Simulation summary

At the ωB97X level, Br substituting for O (site 3 of 3) in MgLa2TiO6 in P21/c (1 in 24) (remark: doubtful: the run may have ended in a false, metastable or unconverged electronic or spin state) shows a theoretical widest band gap in the vicinity of the Fermi level of 3.547 eV and a theoretical energy separation between the highest filled and lowest empty states of 0.000 eV.
At the GGA-PBEsol level, the La₂CuAl₆Si₄(101̄1) surface in R3̄m (slab thickness = 7.2 Å) shows a vacuum work function of 3.56 eV.